First-principles data

## intermetallic Ti$_{3}$Ni$_{4}$ (#148), $\mathrm{La_{Ti}}$ center, 1 in 12
SOGGA results
density of states within about 0.4 eV of the Fermi level: 0.815 states/eV per atom

## Nb5Mo4Al (P4/mmm)
r²SCAN results
density of states within about 0.2 eV of the Fermi level: 0.523 states/eV per atom

## V2NbTa2C5 (R-3m), neutral V-on-Ta antisite, 40-atom cell, from the pure elements
r²SCAN+SOC results
formation energy: 0.25 eV

## intermetallic Ti$_{3}$NbFe$_{2}$(110) surface (#123), 10.4 Å film
HSE06 results
calculated band gap: 0.00 eV

## intermetallic Ca$_{8}$PtIn$_{2}$(001) surface (#12), 20.2 Å film
r²SCAN+SOC results
density of states within about 0.2 eV of the Fermi level: 0.852 states/eV per atom

## Ca2MoO5 (C2), (100) surface, 12.9 Å film
LDA results
ionization potential: 5.64 eV

## Bi$_{2}$In$_{2}$Sb$_{2}$Te$_{9}$, $\mathrm{Mg_{Bi}}$ center in a sheet, 1 in 4
PBEsol results
substitution energy: -0.64 eV

## MgZr$_{3}$N$_{4}$ (magnesium zirconium nitride) (#139)
PBEsol results
bulk modulus: 243 GPa